Simulation summary

Within r²SCAN, substitutional Sr on the W site (Sr_{W}) in WO3 in P21/c is found to have a Bader charge of the Sr atom in charge state +4 of 1.75 e, a Bader charge of the Sr atom in charge state +2 of 1.71 e, a Bader charge of the Sr atom in charge state 0 of 1.70 e, a Bader charge of the Sr atom in charge state -2 of 1.67 e and a Bader charge of the Sr atom in charge state -4 of 1.65 e.